{"compound": "Nd8YCr7O24", "space_group": "P-1, #2", "method": "r²SCAN+U", "remark": "4f levels left out", "calculated band gap Eg [eV]": 2.71}